DFT results

near-interface dangling-bond defect on a Si atom bonded to three O atoms, in SiO2 on (001) silicon (model 2), 2.6 Å into the amorphous SiO2 from interface 1, total charge 0, reaction: Si-H → bare Si + H on a nearby anion by DFT-HSE06 (remark: one path at one site in one model; this method missed its lab check) → forward barrier height 3.62 eV
O vacancy near the interface of HfO2/SiO2 on Si(001), 0.4 Å into the amorphous SiO2 from interface 3, the second interface of SiO2 with HfO2, total charge +1, reaction: H in the O vacancy → the vacancy + H on a nearby anion by DFT-r2SCAN (remark: one path at one site in one model; not checked against measurements) → forward barrier height 2.03 eV, Ea,rev 0.87 eV, reaction energy (negative = exothermic) 1.16 eV
near-interface Si dangling-bond defect backed by one N and two C at nitrided SiO2 on 4H-SiC(11-20), 0.6 Å into the 4H-SiC from interface 2, total charge 0, reaction: Si• + H2 → Si-H + H by HISS (remark: one path at one site in one model; a doubtful saddle; no saddle lies above both ends; the same calculation in HSE06 missed its lab check) → forward barrier height 0.43 eV
Si DB (Si_3 back-bonded) near SiO2/Si0.75Ge0.25(001), with Si0.75Ge0.25 strained to Si, 0.8 Å into the Si0.75Ge0.25 from interface 2, total charge 0, reaction: Si• + H2O → Si-OH + H by DFT-HSE06 (remark: one path at one site in one model; the bonds that change differ from those named; the released atom ends up bonded, not free; the reactants have a lower arrangement; not checked against measurements) → forward barrier height 0.98 eV, reaction energy (negative = exothermic) 0.06 eV